Calculations on cubic Mn6GaAgN2 (#225) with PBE yield a total magnetic moment per atom of 0.81 μB/atom.